formula	space group	system	functional	remark	result
Cs3PoF	Pm-3m	-	LDA	-	energy of formation -2.0 eV/atom
C12H4N2Se2	P-1	-	SCAN0	-	theoretical smallest direct gap 1.776 eV
La6FeCoSn2	I4mm	-3% uniaxial strain along [100]	SevenNet-l3i5 (machine-learned potential)	doubtful	energy relative to the unstrained cell 3.143 meV/atom; uniaxial stress, positive in tension -1.112 GPa
SiGeS4	P1	-	MACE-MPA-0 (machine-learned potential)	-	bulk modulus 23 GPa
Pb7Se3Te4	R3m	-	GFN1-xTB (tight binding)	-	volume 28 Å³/atom
C10H7I2NO3S	P-1	-	r2SCAN	doubtful: it includes the strain energy of another functional's geometry	energy of formation -0.2 eV/atom
Rb2CuAuCl2Br4	I4/mmm	-	PBEsol	-	volume 29 Å³/atom
Po3AsP	P2/c	+2.25% biaxial strain in the (100) plane	r2SCAN+D3(BJ)	-	longest distance from P to its first shell of neighbours 3.251 Å
Ti4CN	Cmmm	-	LAK	doubtful: it includes the strain energy of another functional's geometry	energy of formation -1.0 eV/atom
SnPb4S2Te3	I4mm	-	HSE06	doubtful: it includes the strain energy of another functional's geometry	energy of formation -0.4 eV/atom
indium(II) selenide	P41212	-	PBEsol	-	volume 36 Å³/atom
SrScS2	P4/mmm	-	PBEsol	-	volume 22 Å³/atom
TiTaGe	P4/nmm	-	r2SCAN	-	reflectance at 589 nm 51.71 %; refractive index at 589 nm 3.602; extinction coefficient at 589 nm 2.943; refractive index at 193 nm 2.029; extinction coefficient at 193 nm 2.391
In3Co3V2O14	Cm	-	PBE+U	-	energy of formation -1.7 eV/atom
Cd3Be2Te5	Imm2	-	r2SCAN	-	energy of formation -0.5 eV/atom
Be2STe	I-42d	-	evGW0@r2SCAN	-	theoretical band gap 3.5 eV